Calculated properties

According to r2SCAN, CaMgPd (space group #62) has a ⟨ε_2^inter⟩ (λ = 800–2500 nm) of 38.4, a ⟨σ_abs⟩/V over the 700–1350 nm band for a small sphere in H₂O of 4.6 μm² per μm³ and a ⟨σ_abs⟩/V over the 400–700 nm band for a small sphere in H₂O of 31.5 μm² per μm³. According to r2SCAN, GaNb4S8 (space group #216) has a ⟨ε_2^inter⟩ (λ = 800–2500 nm) of 4.28, a ⟨σ_abs⟩/V over the 700–1350 nm band for a small sphere in H₂O of 3.6 μm² per μm³ and a ⟨σ_abs⟩/V over the 400–700 nm band for a small sphere in H₂O of 8.1 μm² per μm³.